{"compound": "a free-standing (111) film of 6 cation layers cut from polar orthorhombic (Pca21) HfO2", "system": "polar axis c, 1×2 cell, with 2 × (OH⁻ added on the positive face and H⁺ added on the negative face), doped with 1 Si for Hf per 90 Å² cell, dopants in the outermost cation layer at the polarization's negative face", "method": "one-shot HSE06 on r2SCAN+rVV10 orbitals and geometries", "remark": "not checked against measurements", "Si solution energy E_sol (α-cristobalite as source, monoclinic HfO2 as by-product) [eV per Si]": 0.987}
{"compound": "antipolar Pbca Hf0.5Zr0.5O2 (001) slab in vacuum (6 cation layers)", "system": "indexed on a 10.0 × 5.2 × 5.1 Å cell, Hf and Zr in alternate planes, bare, doped with 1 Si for Hf per 53 Å² cell, dopants in the outermost cation layer", "method": "LDA on r2SCAN+rVV10 geometries", "remark": "not checked against measurements", "Si solution energy E_sol (α-cristobalite as source, monoclinic HfO2 as by-product) [eV per Si]": -0.495, "doping-induced change in the vacuum level difference (dopant-side surface minus opposite surface) [eV]": 0.16}
{"compound": "antipolar Pbca ZrO2 (001) slab in vacuum (6 cation layers)", "system": "Miller indices referred to the 10.1 × 5.3 × 5.1 Å cell, unpassivated, 1 Si_Zr per 53 Å² surface cell, dopants in the middle layers", "method": "r2SCAN on r2SCAN+rVV10 geometries", "remark": "not checked against measurements", "Si solution energy E_sol (α-cristobalite as source, monoclinic ZrO2 as by-product) [eV per Si]": 2.128, "magnitude of the change in the vacuum-level step ΔE_vac due to doping [eV]": 0.26}